Simulation summary

[r²SCAN+SOC] Cd2HgZn3S6 [P3m1]: E_form = -0.78 eV/atom
[r²SCAN+rVV10+SOC] SrGa₃Al [I4mm]: E_form = -0.44 eV/atom
[r²SCAN] CrMnAl [I4mm]: E_form = -0.02 eV/atom
[OFR2] HfTa₃C₄ [Pm3̄m]: E_form = -0.84 eV/atom
[r²SCAN] Ni₃InN [Pm3̄m]: E_form = -0.14 eV/atom
[PBEsol+D3(BJ)] AsSBr [P6₃mc]: E_form = -0.47 eV/atom
[vdW-DF3-opt1] LaCu₂Au [P4/mmm]: E_form = -0.02 eV/atom
[SevenNet-0 (machine-learned potential)] NaAgTe [F4̄3m]: E_form = -0.51 eV/atom
[PBEsol] Zn₄SSeTe₂ [P3m1]: E_form = -0.52 eV/atom
[RPA@r²SCAN] Mg₂NH [R3̄m]: E_form = -0.64 eV/atom
[r²SCAN] Ti₂AuC [P6₃/mmc]: E_form = -0.77 eV/atom
[LAK] Pt7Ni [Fm-3m] (remark: doubtful: it includes the strain energy of another functional's geometry): E_form = -0.06 eV/atom
[r²SCAN] Li₂AuAs [P6₃/mmc]: E_form = -0.63 eV/atom
[PBEsol] HfV2O4 [Imma]: E_form = -2.49 eV/atom
[LDA] MgSn3S2Se2 [R3m] (remark: doubtful: it includes the strain energy of another functional's geometry): E_form = -0.67 eV/atom
[HSE06] MgZrIrCo [F-43m]: E_form = -0.49 eV/atom
[rev-vdW-DF2] Zr2Ti3Ir [R-3m] (remark: doubtful: it includes the strain energy of another functional's geometry): E_form = -0.46 eV/atom
[optB88-vdW] Zr₂CN₄ [P3̄m1]: E_form = -1.44 eV/atom
[SevenNet-l3i5 (machine-learned potential)] Mg₂TaAlB₈ [P6/mmm]: E_form = -0.32 eV/atom
[HSE06] Ca9Te2Se [C2/m]: E_form = -0.85 eV/atom
[PBEsol] Y₂Rh₂Cu [Immm]: E_form = -0.63 eV/atom
[r²SCAN] SrCa₂PbTeSe₃ [Pm]: E_form = -1.81 eV/atom
[PBEsol] GdY₃O₄F₄ [Cm]: E_form = -3.92 eV/atom
[LDA] Mg₂AgGaTe₄ [I4̄2m]: E_form = -0.50 eV/atom
[RPA@r²SCAN] Hf₂TiRh [P4/mmm]: E_form = -0.43 eV/atom
[r²SCAN+D3(BJ)] HfTiSe₂Te₂ [P3̄m1]: E_form = -1.09 eV/atom
[HSE06] TaPdS₂ [P6̄m2]: E_form = -0.92 eV/atom
[vdW-DF3-opt2] In₅Ga₂As₃Sb₄ [R3m] (remark: doubtful: it includes the strain energy of another functional's geometry): E_form = -0.10 eV/atom
[PET-OMat-S (machine-learned potential)] BaSrSnGe [Amm2]: E_form = -0.64 eV/atom
[rSCAN] In₅P₃S₃ [Pmm2] (remark: doubtful: it includes the strain energy of another functional's geometry): E_form = -0.52 eV/atom
[r²SCAN+SOC] CsAgPbF₆ [P312]: E_form = -2.13 eV/atom
[PBEsol] Na₂SrBiF [P4/mmm]: E_form = -1.52 eV/atom